DFT results

According to r2SCAN ΔSCF on r2SCAN+rVV10 geometries, a Hf atom (in C6H17HfN2; bonded to H and 2 N, and to 2 O of the surface) of the adsorbed product of the step O-Hf(NEtMe)3* → O-HfH(NEtMe)2* + MeN=CHMe (earlier: Hf(NEtMe)4 binds at O-H and loses NEtMe as HNEtMe) on hydroxylated monoclinic HfO2(-111) surface (2.3 terminal OH/nm², 2.3 bridging OH/nm²) (coverage 0.76 per nm²) (remark: its lab check passed, but had no case like this; its calibration, in a metal, may not carry over; the product may have lower forms; less sure for a transition metal in a compound) has a core-level Hf 4f7/2 binding energy (from the vacuum level of the adsorbate-free surface, calibrated to one measured line) of 20.55 eV.